PET-OMat-S (machine-learned potential) gives Pt2Au4GaSn5 (P1) (intermediate pair) an interaction energy of the pair (negative for attraction) of 0.037 eV. HSE predicts that NbIr5Ga4 (P4/mmm) has a density of states within about 0.2 eV of the Fermi level of 0.210 states/eV per atom. LDA gives a neutral vacancy on the O sublattice in Rb4IrO4 (C2/m) (supercell size: 36 atoms) a net spin moment of the cell of 8 μB and a largest spin moment on one atom of 1.451 μB. OFR2 predicts that a Sn dopant on a Nb site in CrTa2NbC4 (R3m) (site fraction 1/4) has a density of states within about 0.4 eV of the Fermi level of 0.359 states/eV per atom, a spin polarisation near the Fermi level of 7.82 %, a net spin moment of the cell of 8.555 μB and a largest spin moment on one atom of 2.289 μB. LDA gives a neutral vacancy on the Pd sublattice (site 5 of 5) in HfPd14Al (P4/mmm) (32-site supercell, all Δμ = 0 relative to the elemental phases) (remark: doubtful: it includes the strain energy of another functional's geometry) a formation energy of 2.09 eV. GGA-PBEsol predicts that a neutral Mg interstitial in MgCu6O8 (Fm-3m) (30-atom cell, from the pure elements) has a formation energy of -1.22 eV. GGA-PBEsol predicts that a S dopant on an O site (site 3 of 3) in huntite-type LaFe3B4O12 (8.33% S-doped) (remark: not the ground state) has a calculated gap between filled and empty levels of 0.184 eV. r²SCAN+rVV10 gives Ni3AgSn2Bi(010) (Cm) (4.2 Å thin film) (remark: doubtful: it includes the strain energy of another functional's geometry) a surface energy of 1.09 J/m2.